{"formula": "orthorhombic La3As2Te", "sg": "Immm", "xc": "LAK", "remark": "doubtful: it includes the strain energy of another functional's geometry", "heat of formation [eV per atom]": -1.77}
{"formula": "tetragonal Zn3MnTe4", "sg": "P-42m", "case": "biaxially strained by +1.6% in the (110) plane", "xc": "vdW-DF2", "magnetic moment [μB/atom]": 0.00}
{"formula": "tetragonal ordered BeSe0.5Te0.5", "sg": "I-42d", "case": "biaxially strained by +2.25% in the (100) plane", "xc": "r2SCAN", "strain energy [meV per atom]": 7.509, "mean in-plane stress σ∥ (positive = tensile) [GPa]": 2.613}
{"formula": "Hf2ZrVN4", "sg": "Pmmm", "xc": "PBEsol+SOC", "magnetic moment [μB/atom]": 0.16}
{"formula": "trigonal Ca2GeS3", "sg": "P-3m1", "xc": "r2SCAN", "remark": "without LO-TO splitting", "ω_max(Γ) [cm⁻¹]": 313}
{"formula": "trigonal Ti2S", "sg": "P-3m1", "case": "using the Zr2S cell parameters", "xc": "r2SCAN", "computed energy band gap [eV]": 0.00, "measured": "unstrained Ti2S (Pnnm): band gap 0 eV (metallic, no gap)"}
{"formula": "trigonal AlIn2N2As", "sg": "P3m1", "xc": "PBEsol", "bulk modulus [GPa]": 101}
{"formula": "tetragonal GaCo2Y3", "sg": "P4/mmm", "case": "using the Sc3Co2Ga cell parameters", "xc": "HSE06", "softest optical mode frequency at q = 0 (negative if unstable) [cm⁻¹]": 86.97}